[RPBE on rescaled r2SCAN geometries] Si1 Ti1 (#62), S trapped at a vacancy of Si, S next to 7 Ti and 2 Si, including the vacancy's formation, S taken from S2 gas, removed Si referred to the pure element (remark: not checked against measurements): heat of solution without zero-point correction = 0.09 eV, ZPE-corrected solution energy (ZPE from r2SCAN) = 0.11 eV
[RPBE on rescaled r2SCAN geometries] Zr (#194), point defect Cᵢ, most stable site, C next to 6 Zr, C taken from diamond (remark: the same calculation in r2SCAN missed its lab check on heats of solution): heat of solution without zero-point correction = -1.77 eV
[r2SCAN+rVV10 on r2SCAN geometries] additional manganese atom in the amorphous HfSiO₄ matrix, charge +2, Fermi level at mid-gap, mean over cells' lowest sites (remark: not checked against measurements; a learned potential made the glass): E_sol vs. bulk Mn = -1.14 eV, solution energy relative to an isolated Mn atom = -4.60 eV
[RPBE on r2SCAN geometries] Al1 Rh1 (#221), point defect Pt_Al, rich limits set by the pure elements or spontaneous vacancies, ignoring other compounds (remark: not checked against measurements): heat of solution of bulk platinum at the Rh-rich limit = 0.14 eV, heat of solution of bulk platinum at the Al-rich limit = 1.73 eV
[r2SCAN+rVV10 on r2SCAN geometries] interstitial Co in phosphosilicate glass, one P to every eight Si, charge +1, Fermi level at mid-gap, mean over cells' lowest sites (remark: not checked against measurements; the glass is a bond-switching model): E_sol vs. bulk Co = 1.96 eV, solution energy relative to an isolated Co atom = -2.94 eV
[r2SCAN meta-GGA] N1 V2 (#162), F trapped at a vacancy of N, the lowest of the inequivalent N sites, F next to 6 V, including the vacancy's formation, F taken from HF with release of H2, removed N referred to the pure element (remark: not checked against measurements): heat of solution without zero-point correction = 4.74 eV, solution energy E_sol including zero-point energy = 4.68 eV
[r2SCAN meta-GGA] Ni2Si (Pnma), Na on Si's site, rich limits set by the pure elements or spontaneous vacancies, ignoring other compounds (remark: not checked against measurements): heat of solution of bulk sodium at the Ni-rich limit = 1.48 eV, heat of solution of bulk sodium at the Si-rich limit = 3.07 eV
[PBEsol on r2SCAN geometries] additional platinum atom in the amorphous Si₂N₂O matrix, charge -1, Fermi level at mid-gap, mean over cells' lowest sites (remark: not checked against measurements; a learned potential made the glass): E_sol vs. bulk Pt = 2.45 eV, solution energy relative to an isolated Pt atom = -3.96 eV